First-principles data

amorphous In-Zn oxide (In:Zn = 5:1), O atom (bonded to 3 In and 1 Zn; 3.64 Å from the defect) at an O vacancy holding one H (charge -1; as H on metal; the missing O was bonded to 3 In; nearest metals In at 1.9 Å, In at 2.0 Å, In at 2.4 Å, In at 2.7 Å and Zn at 4.0 Å)
functional: r²SCAN
remark: not checked against measurements; a learned potential made the glass; the structure isn't a minimum in HSE06; it may ionize in a larger cell; metals trap two of the electrons, and in HSE06 such forms are almost never as stable as charge +1; without the cell's charged background, about 0.2 eV higher per unit of positive charge; with the core hole its sign may differ
initial-state oxygen 1s core-electron binding energy minus its mean value in the film without defects: 0.27 eV
O 1s binding energy shift in the initial-state approximation, relative to the same atom without the defect: 0.07 eV

amorphous-phase InGaZnO4, O atom (bonded to 2 In and 1 Zn; 3.53 Å from the defect) at an O vacancy (charge 0; the missing O was bonded to 3 In and 1 Ga; nearest metals In at 1.7 Å, In at 2.2 Å, Ga at 2.2 Å, In at 2.3 Å and Ga at 3.5 Å)
functional: r²SCAN
remark: not checked against measurements; a learned potential made the glass; it may ionize in a larger cell; with the core hole its sign may differ
initial-state oxygen 1s core-electron binding energy minus its mean value in the film without defects: -0.42 eV
O 1s binding energy shift in the initial-state approximation, relative to the same atom without the defect: -0.10 eV